Computed values

Sr3ZnCoO6 (No. 2) by r2SCAN+U shifted to the HSE06 gap → refractive index at 589 nm (at 37° from c) 2.18, refractive index at 589 nm (at 49° from a) 2.20, refractive index at 589 nm (at 42° from b) 2.33
Zr2TiSe6 (No. 12) by r2SCAN+rVV10 → bulk modulus 35 GPa
Ti8Al4CN3 (No. 164) by r2SCAN → plasma frequency 3.19 eV, rms Fermi velocity 3.36 ×10⁵ m/s, resistivity times mean free path 18.0 ×10⁻¹⁶ Ω m², lowest plasma frequency 2.16 eV, highest plasma frequency 3.60 eV, resistivity times mean free path along best axis 14.9 ×10⁻¹⁶ Ω m²
K3PmCl6 (No. 14) by r2SCAN+rVV10 → electron mass (at 16° from a) 20 m_e, electron mass (along b) 22 m_e, electron mass (at 16° from the normal to the ab plane) 30 m_e